Computed values

Calculations on (cyclopentadienyl)trimethoxohafnium adsorbed on a full inhibitor layer of butanethiol (bound by BuSH → C4H9S* + ½ H2; 6.1 per nm²), less one molecule per cell, on pristine Cu(111) (supercell area of 1.48 nm²) with optB88-vdW//r2SCAN+rVV10 (remark: not checked against measurements) yield a molecular ΔE_ads (negative for binding) of -1.05 eV.

Calculations on MoCl5 adsorbed on a full inhibitor layer of butanethiol (bound by BuSH → C4H9S* + H*; 3.6 per nm²), less one molecule per cell, on clean CoSi2(111) surface with Si-Co-Si trilayer termination (supercell area of 1.10 nm²) with r2SCAN+rVV10 (remark: not checked against measurements) yield a molecular ΔE_ads (negative for binding) of -2.59 eV.

Calculations on H2 adsorbed on a full inhibitor layer of benzenethiol (bound by PhSH → C6H5S* + ½ H2; 2.8 per nm²) on TiN(100) (clean surface) (supercell area of 1.78 nm²) with rev-vdW-DF2//r2SCAN+rVV10 (remark: r2SCAN+rVV10 missed its lab check on layers' densities and losses) yield a molecular ΔE_ads (negative for binding) of -0.14 eV.

Calculations on MoCl5 adsorbed on a full inhibitor layer of FC6H4NH2 (bound by FC6H4NH2 → C6H5NF* + ½ H2; 2.6 per nm²), less one molecule per cell, on bare Mo(110) (1.54 nm² cell) with r2SCAN+rVV10 (remark: not checked against measurements; its electronic state is in doubt) yield a molecular ΔE_ads (negative for binding) of -5.32 eV.

With optB88-vdW//r2SCAN+rVV10, we obtain for bis(cyclopentadienyl)dimethylhafnium adsorbed on a full inhibitor layer of 3-hexyne (bound by hexyne → C6H9* + ½ H2; 3.2 per nm²), less one molecule per cell, on bare Ru(0001) (1.57 nm² cell) (remark: not checked against measurements) a molecular ΔE_ads (negative for binding) of -0.73 eV.

With optB88-vdW//r2SCAN+rVV10, we obtain for tetrakis(dimethylamido)hafnium adsorbed on a full inhibitor layer of (dimethylamino)trimethylsilane (bound by SiMe3(NMe2) → SiC3H9* + C2H6N*; 1.3 per nm²), less one molecule per cell, on clean (001) surface of C54-type TiSi2 (supercell area of 1.57 nm²) (remark: not checked against measurements; includes a rearrangement of the surface; the slab has a lower form) a molecular ΔE_ads (negative for binding) of -3.31 eV.

Calculations on (cyclopentadienyl)trimethoxohafnium adsorbed on a full inhibitor layer of acetylacetone (enol) (bound by Hacac + OH* → C5H7O2* + H2O; 3.3 per nm²), less one molecule per cell, on a-HfO2 slab with 6.7 surface OH per nm² (supercell area of 1.19 nm²) with ωB97M-V//r2SCAN+rVV10 (remark: not checked against measurements; one patch of a glass that a learned potential made) yield a molecular ΔE_ads (negative for binding) of -1.01 eV.

Calculations on tetrakis(dimethylamido)hafnium adsorbed on a full inhibitor layer of butylsilane (bound by SiH3(nBu) → SiC4H11* + ½ H2; 4.7 per nm²), less one molecule per cell, on bare W(110) (1.48 nm² cell) with optB88-vdW//r2SCAN+rVV10 (remark: not checked against measurements; the reference layer relaxed to a lower form) yield a molecular ΔE_ads (negative for binding) of -1.13 eV.

With optB88-vdW//r2SCAN+rVV10, we obtain for H2 adsorbed on O-MoOCl3*-bearing amorphous Ta2O5 surface with 4.7 OH per nm², made by O-H* + MoOCl4 → O-MoOCl3* + HCl (supercell area of 1.27 nm²) (remark: not checked against measurements; one patch of a glass that a learned potential made; the precursor's own reaction is doubtful; the slab has a lower form) a molecular ΔE_ads (negative for binding) of -0.10 eV.

With rev-vdW-DF2//r2SCAN+rVV10, we obtain for HfCl4 adsorbed on a full inhibitor layer of aniline (bound by aniline → C6H6N* + ½ H2; 3.4 per nm²), less one molecule per cell, on bare WC(0001), W termination (supercell area of 0.88 nm²) (remark: not checked against measurements; the layer has a lower form) a molecular ΔE_ads (negative for binding) of -1.71 eV.

Calculations on bis(1-dimethylamino-2-propoxo)copper adsorbed on a-SiO2 slab with 4.1 surface OH per nm² (supercell area of 1.45 nm²) with r2SCAN+rVV10 (remark: not checked against measurements; one patch of a glass that a learned potential made; the slab has a lower form) yield a molecular ΔE_ads (negative for binding) of -2.03 eV.

Calculations on H2 adsorbed on amorphous TiO2 with 4.1 OH per nm², carrying the product of O-H* + Ru(cymene)(chd) → O-Ru(cymene)(chd·H)* (1.46 nm² cell) with HSE06-D3(BJ)//r2SCAN+rVV10 (remark: not checked against measurements; one patch of a glass that a learned potential made) yield a molecular ΔE_ads (negative for binding) of -0.11 eV.

With optB88-vdW//r2SCAN+rVV10, we obtain for bis(ethylcyclopentadienyl)ruthenium adsorbed on a full inhibitor layer of (dimethylamino)trimethylsilane (bound by SiMe3(NMe2) + H* → SiC3H9* + C2H7N; 3.3 per nm²) on Si0.5Ge0.5(100) with Si–Ge dimers each carrying OH on the Si and H on the Ge, the OH alternating sides along the row (supercell area of 1.22 nm²) (remark: not checked against measurements; one random arrangement of the alloy) a molecular ΔE_ads (negative for binding) of -0.75 eV.

With optB88-vdW//r2SCAN+rVV10, we obtain for bis(ethylcyclopentadienyl)ruthenium adsorbed on a full inhibitor layer of aniline (bound by aniline + OH* → C6H6N* + H2O; 3.8 per nm²), less one molecule per cell, on non-crystalline RuO2 skin on Ru(0001) carrying 3.8 OH groups per nm² (native oxide of ruthenium, modelled) (supercell area of 1.57 nm²) (remark: not checked against measurements; its electronic state is in doubt; one patch of a glass that a learned potential made) a molecular ΔE_ads (negative for binding) of -1.55 eV.

With r2SCAN+rVV10, we obtain for H2 adsorbed on hydroxylated monoclinic ZrO2(-111), with 4.5 bridging OH per nm², carrying the product of O-H* + MoCp2H2 → O-MoH2(C5H5)* + CpH (1.33 nm² cell) (remark: not checked against measurements) a molecular ΔE_ads (negative for binding) of -0.16 eV.

With HSE06-D3(BJ)//r2SCAN+rVV10, we obtain for bis(ethylcyclopentadienyl)ruthenium adsorbed on a full inhibitor layer of acetic acid (bound by AcOH + OH* → C2H3O2* + H2O; 4.1 per nm²), less one molecule per cell, on model native oxide of Mo: a-MoO3, 4.1 OH nm⁻² (supercell area of 1.46 nm²) (remark: not checked against measurements; a structure isn't fully relaxed; one patch of a glass that a learned potential made; the reference layer relaxed to a lower form) a molecular ΔE_ads (negative for binding) of -0.59 eV.

Calculations on MoCl5 adsorbed on a full inhibitor layer of aniline (bound by aniline → C6H6N* + ½ H2; 2.4 per nm²), less one molecule per cell, on pristine Ta(110) (supercell area of 1.23 nm²) with optB88-vdW//r2SCAN+rVV10 (remark: not checked against measurements) yield a molecular ΔE_ads (negative for binding) of -6.61 eV.

Calculations on tricarbonyl(trimethylenemethane)ruthenium adsorbed on hydroxylated hexagonal La2O3(0001) (10.0 OH/nm²) (supercell area of 1.20 nm²) with optB88-vdW//r2SCAN+rVV10 (remark: not checked against measurements; includes a rearrangement of the surface; the slab has a lower form; the surface has many forms, and lower ones may exist) yield a molecular ΔE_ads (negative for binding) of -0.80 eV.

Calculations on MoOF4 adsorbed on a full inhibitor layer of bis(dimethylamino)dimethylsilane (bound by SiMe2(NMe2)2 + H* → SiC4H12N* + C2H7N; 1.8 per nm²), less one molecule per cell, on a-Al2O3 slab with 7.2 surface OH per nm² (supercell area of 1.11 nm²) with HSE06-D3(BJ)//r2SCAN+rVV10 (remark: not checked against measurements; includes a rearrangement of the surface; one patch of a glass that a learned potential made; the slab has a lower form) yield a molecular ΔE_ads (negative for binding) of -1.58 eV.

Calculations on MoO2Cl2 adsorbed on a full inhibitor layer of trimethoxy(propyl)silane (bound by Si(nPr)(OMe)3 + H* → SiC5H13O2* + CH4O; 2.0 per nm²) on amorphous WO3 with 4.1 OH/nm² (model of the native oxide on W) (supercell area of 1.46 nm²) with optB88-vdW//r2SCAN+rVV10 (remark: not checked against measurements; one patch of a glass that a learned potential made) yield a molecular ΔE_ads (negative for binding) of -0.75 eV.

With rev-vdW-DF2//r2SCAN+rVV10, we obtain for tricarbonyl(trimethylenemethane)ruthenium adsorbed on (0001)-oriented β-Si3N4 surface exposing 6.0 Si-H sites/nm² and 6.0 NH sites/nm² (supercell area of 1.50 nm²) (remark: not checked against measurements) a molecular ΔE_ads (negative for binding) of -0.46 eV.

With rev-vdW-DF2//r2SCAN+rVV10, we obtain for tetrakis(ethylmethylamido)hafnium adsorbed on hydroxylated wz-ZnO(0001) slab with a bridging OH surface density of 5.6 nm⁻² (supercell area of 1.08 nm²) (remark: not checked against measurements; includes a rearrangement of the surface; the polar slab has an unscreened field) a molecular ΔE_ads (negative for binding) of -2.73 eV.

Calculations on tetrakis(tert-butoxo)hafnium adsorbed on (0001) face of 4H-SiC with a single OH on every outermost silicon (supercell area of 1.80 nm²) with ωB97M-V//r2SCAN+rVV10 (remark: not checked against measurements; on the hexagonally stacked one of this polytype's two terraces) yield a molecular ΔE_ads (negative for binding) of -0.97 eV.

Calculations on bis(ethylcyclopentadienyl)ruthenium adsorbed on a full inhibitor layer of (dimethylamino)trimethylsilane (bound by SiMe3(NMe2) + H* → SiC3H9* + C2H7N; 2.5 per nm²), less one molecule per cell, on a-Si2N2O with NH2, OH and NH surface densities of 1.7, 3.4 and 3.4 nm⁻² (supercell area of 1.18 nm²) with ωB97M-V//r2SCAN+rVV10 (remark: not checked against measurements; one patch of a glass that a learned potential made; the slab has a lower form) yield a molecular ΔE_ads (negative for binding) of -0.91 eV.